Computed values

Within r2SCAN on HSE06 geometries, hafnium-site lanthanum next to hydrogen in an interstitial position in baddeleyite-type hafnium oxide (charge -1, spin 1/2, about C1 symmetry, nucleus: O with 4 Hf at 2.12 to 2.22 Å, 2.15 Å from the atom with the most spin) (remark: this charge is never the stable one; in a test radical the isotropic part was over 25% off the all-electron value) is found to have an isotropic hyperfine parameter a for ¹⁷O of -5.63 MHz and an anisotropic ¹⁷O hyperfine coupling constant b (A∥ = a + 2b) of -3.31 MHz.
Silicon-site boron next to silicon-site magnesium in alpha-quartz silica (charge -2, spin 1/2, about C1 symmetry, nucleus: O with 1 B at 1.46 Å and 1 Si at 1.59 Å, 2.31 Å from the atom with the most spin) was studied in PBEsol on HSE06 geometries, where its isotropic hyperfine parameter a for ¹⁷O equals -0.54 MHz, its anisotropic ¹⁷O hyperfine coupling constant b (A∥ = a + 2b) equals -14.3 MHz, its ¹⁷O nuclear quadrupole coupling e²Qq/h equals -5.33 MHz and its net spin within the atom's Voronoi cell equals 0.085 electrons.